{"compound": "tetragonal Tl4InBr5", "space_group": "I4/m", "method": "r²SCAN+SOC", "remark": "doubtful: it includes the strain energy of another functional's geometry", "E_f [eV per atom]": -0.94}
{"compound": "cotunnite HfO2", "system": "Fe_Hf, 1 in 8", "method": "hybrid DFT (HSE06)", "remark": "doubtful", "theoretical widest DOS gap near the Fermi level E_F [eV]": 2.659, "experiment": "undoped HfO2 (amorphous): band gap 5.7 eV (electron energy loss spectroscopy)"}
{"compound": "cubic V6PdAl", "space_group": "Pm-3", "system": "neutral v_V, 32-atom cell, from the pure elements", "method": "PET-OMAD-S (machine-learned potential)", "formation energy [eV]": 2.46}
{"compound": "(101)-oriented tetragonal V6Ga2C surface", "space_group": "I4/mmm", "system": "13.2 Å film", "method": "DFT (PBEsol)", "work function Φ [eV]": 4.37}
{"compound": "NbV3Te8", "space_group": "R-3m", "method": "BEEF-vdW", "net magnetic moment μ [Bohr magnetons per atom]": 0.28}
{"compound": "(100)-oriented tetragonal SrCuRhSb2 surface", "space_group": "P4/nmm", "system": "6.8 Å film", "method": "PET-OMAD-S (machine-learned potential)", "surface formation energy [J/m²]": 0.74}
{"compound": "monoclinic PtPd4Bi", "space_group": "C2/m", "system": "Sn_Bi, 1 in 6", "method": "SOGGA", "remark": "doubtful: it includes the strain energy of another functional's geometry", "ΔE_sub [eV]": -1.18}
{"compound": "Ta2RuPt", "space_group": "I4/mmm", "system": "(100) surface, 4.0 Å film", "method": "HISS+SOC", "remark": "doubtful: it includes the strain energy of another functional's geometry", "surface formation energy [J/m²]": 3.06}
{"compound": "rhombohedral Zr2IrCo3", "space_group": "R-3m", "system": "Cu_Ir, 1 in 4", "method": "DFT (r2SCAN)", "remark": "doubtful: the cells may be in different spin or electronic states, so their differences needn't come from the stated change", "doped-site bond distance d_avg, averaged over the 6 nearest neighbours [Å]": 2.546}
{"compound": "orthorhombic KRbMnF5", "space_group": "Pmmm", "method": "B3PW91", "theoretical band gap [eV]": 3.08}
{"compound": "monoclinic Ga3Al4BN8", "space_group": "Cm", "system": "neutral V_Al (site 2 of 3), 32-atom cell", "method": "DFT (r2SCAN)", "remark": "doubtful: the run may have ended in a false, metastable or unconverged electronic or spin state", "net spin magnetisation per cell [Bohr magnetons]": 1, "largest atomic spin magnetic moment [Bohr magnetons]": 0.543}
{"compound": "monoclinic Al5N4As", "space_group": "Cm", "system": "Si_Al (next to 4 N), 1 in 15", "method": "SOGGA", "ΔE_sub [eV]": 1.11}
{"compound": "(010)-oriented monoclinic BaCuCrTe3 surface", "space_group": "P2_1/m", "system": "8.4 Å film", "method": "optB88-vdW", "remark": "doubtful: it includes the strain energy of another functional's geometry", "surface formation energy [J/m²]": 0.61}
{"compound": "SrWO4", "space_group": "Cmc21", "system": "(110) surface, 3.7 Å film", "method": "DFT (PBEsol)", "mean nearest-neighbour distance [Å]": 1.889, "slab thickness d between the centres of the outermost atoms [Å]": 2.737, "closest atom–atom distance [Å]": 1.768}
{"compound": "tetragonal Ti5RuFe4", "space_group": "P4/mmm", "system": "Hf_Ti (site 1 of 3), 1 in 20", "method": "DFT (r2SCAN)", "ΔE_sub [eV]": 0.44}
{"compound": "tetragonal TiAgAl2", "space_group": "I-4m2", "system": "neutral V_Ag, 36-atom cell", "method": "hybrid DFT (HSE06)", "density of states within about 0.4 eV of the Fermi energy [states/eV per atom]": 0.591}
{"compound": "(100)-oriented monoclinic Nb2Ti3C5 surface", "space_group": "C2/m", "system": "4.4 Å film", "method": "DFT (r2SCAN)", "surface formation energy [J/m²]": 4.07}
{"compound": "CsLi2BiBr6", "space_group": "R-3", "method": "DFT (PBEsol)", "E_f [eV per atom]": -1.43}
{"compound": "1T-NbTe2", "space_group": "P-3m1", "system": "Zr_Nb, 1 in 9", "method": "DFT (LDA)", "remark": "doubtful: it includes the strain energy of another functional's geometry", "ΔE_sub [eV]": -1.30}
{"compound": "Ti4CoRh", "space_group": "P4/mmm", "method": "DFT (r2SCAN)", "volume [Å³ per atom]": 14.7}
{"compound": "monoclinic Hf3Zr2C3N2", "space_group": "Cm", "system": "H_C (site 1 of 3), 1 in 9", "method": "DFT (r2SCAN)", "remark": "doubtful", "ΔE_sub [eV]": 1.85}
{"compound": "(010)-oriented monoclinic Ag2AuGaF6 surface", "space_group": "C2/m", "system": "12.8 Å film", "method": "hybrid DFT (HSE06)", "surface formation energy [J/m²]": 0.21}
{"compound": "Zn3Al2Zr3N8", "space_group": "Cm", "system": "neutral Zn interstitial, 32-atom cell, from the pure elements", "method": "hybrid DFT (HSE06)", "remark": "doubtful: it includes the strain energy of another functional's geometry", "formation energy [eV]": 3.13}
{"compound": "In2SSe2", "system": "As_Se (site 1 of 2) in a sheet, 1 in 8", "method": "DFT (PBEsol)", "remark": "doubtful", "conduction band minimum below the vacuum level [eV]": 5.37}
{"compound": "orthorhombic WAs", "space_group": "Cmcm", "method": "DFT (r2SCAN)", "density of states within about 0.4 eV of the Fermi energy [states/eV per atom]": 0.512}
{"compound": "(100)-oriented orthorhombic Sr3Al2SnGe surface", "space_group": "Imm2", "system": "8.7 Å film", "method": "SevenNet-0 (machine-learned potential)", "surface formation energy [J/m²]": 0.63}
{"compound": "Fe3NiB2", "space_group": "Fmm2", "method": "PET-OMat-S (machine-learned potential)", "Θ_D (elastic) [K]": 613.2}
{"compound": "tetragonal ordered Ta2W2.5Mo0.5", "space_group": "P4/mmm", "system": "Ti_Ta (site 1 of 2), 1 in 16", "method": "r²SCAN+SOC", "density of states within about 0.4 eV of the Fermi energy [states/eV per atom]": 0.632}
{"compound": "Chevrel-phase Mo3Te4", "method": "WC", "theoretical widest DOS gap near the Fermi level E_F [eV]": 0.708, "experiment": "band gap 0 eV (hR15, a metal, no gap)"}
{"compound": "tetragonal Cr2MnPd9", "space_group": "P4/mmm", "system": "Cu_Pd (site 3 of 4), 1 in 36", "method": "DFT (PBEsol)", "remark": "doubtful", "net spin magnetisation per cell [Bohr magnetons]": 37.38}
{"compound": "(110)-oriented monoclinic Pd8AgTe2 surface", "space_group": "C2/m", "system": "7.8 Å film", "method": "r²SCAN-L", "remark": "doubtful: it includes the strain energy of another functional's geometry", "surface formation energy [J/m²]": 1.14}
{"compound": "(110)-oriented monoclinic MgCoZn12 surface", "space_group": "C2/m", "system": "11.7 Å film", "method": "hybrid DFT (HSE06)", "density of states within about 0.2 eV of the Fermi energy [states/eV per atom]": 0.229}